First-principles data

vdW-DF2 run on F adatom on a bare Cu(111) slab, coverage 1.14 per nm² finished: shortest bond from adsorbate F to surface Cu = 2.12 Å